Task: estimate the DFT (r2SCAN) result for VSCl [#119].
Answer: magnetic moment 0.67 μB/atom

Q: What does r2SCAN+rVV10 give for MnInAlS₄ [#160]?
A: The magnetic moment is 0.00 μB/atom.

Task: estimate the r2SCANh result for LiNO₃ [#167].
Answer: magnetic moment 0.00 μB/atom

Q: What does rev-vdW-DF2 give for Pd₃Ag₅ [#65]?
A: The magnetic moment is 0.00 μB/atom.

Q: What does r2SCAN+rVV10 give for Li₃Cd₈ [#166]?
A: The magnetic moment is 0.00 μB/atom.

Q: What does r2SCAN+rVV10 give for Li2PtIn [F-43m]?
A: The magnetic moment is 0.00 μB/atom.

Task: estimate the DFT (r2SCAN) result for TlIn3 [Pm-3m].
Answer: magnetic moment 0.00 μB/atom

Q: What does DFT (r2SCAN) give for Ba₉Nb₂O(CN₂)N₈ [#2]?
A: The magnetic moment is 0.00 μB/atom.

Q: What does r2SCAN+rVV10 give for NiSnBr₆ [#163]?
A: The magnetic moment is 0.00 μB/atom.

Task: estimate the DFT (r2SCAN) result for Fe₄CoGa [#123].
Answer: magnetic moment 2.04 μB/atom

Q: What does rev-vdW-DF2 give for Bi₂O₂(C₄O₄) [#12]?
A: The magnetic moment is 0.00 μB/atom.

Task: estimate the r2SCAN+rVV10 result for Fe₇Al₃ [#166].
Answer: magnetic moment 1.69 μB/atom